DFT results

At the PBEsol ΔSCF on r²SCAN+rVV10 geometries level, a C atom (in C4F6; bonded to 2 F and C, and to O of the surface) of reacted hexafluorobutadiene (inserted into a surface Si-O bond) on dehydrated a-SiO2 surface carrying free OH groups (1.4 per nm²) alongside strained, exposed Si atoms (θ = 0.69 nm⁻²) (remark: its lab check passed, but had no case like this; one small patch, and a learned potential made the glass; the surface is metastable, as it has a lower form; other products may be lower) shows a C 1s binding energy (referenced to the vacuum level of the adsorbate-free surface, calibrated to one measured line) of 297.08 eV.
At the RPBE ΔSCF on r²SCAN+rVV10 geometries level, a C atom (in C14H17Ru; bonded to 3 C and Ru; one of 2 alike) of the adsorbed product of the step Ru(EtCp)2 → C14H17Ru* + H* (Ru(EtCp)2 dissociates at a C-H bond of an ethyl's CH3) on Ir(111) with one fcc-bound O atom per four top-layer Ir atoms (2×2 periodicity) (θ = 0.98 nm⁻²) (remark: its lab check passed, but had no case like this; the product may have lower forms) shows a C 1s core-level binding energy (CLBE, Fermi-level reference, aligned to one measured peak) of 284.08 eV.
At the PBEsol ΔSCF on r²SCAN+rVV10 geometries level, a C atom (bonded to H, 2 C and Ru, and to Ru of the surface; one of 2 alike) of intact adsorbed (benzene)(1,3-cyclohexadiene)ruthenium on clean Ru(0001) (θ = 0.99 nm⁻²) (remark: its lab check passed, but had no case like this; partly dissociated, with a bond stretched by over 18%; at best metastable, as a reacted form is lower) shows a C 1s core-level binding energy (CLBE, Fermi-level reference, aligned to one measured peak) of 284.42 eV.
At the r²SCAN ΔSCF on r²SCAN+rVV10 geometries level, a C atom (bonded to 3 H and Pt, and to 2 Mo of the surface) of intact adsorbed Pt(MeCp)Me3 on clean Mo(110) (θ = 0.89 nm⁻²) (remark: its lab check passed, but had no case like this; partly dissociated, with a bond stretched by over 18%) shows a C 1s core-level binding energy (CLBE, Fermi-level reference, aligned to one measured peak) of 283.93 eV.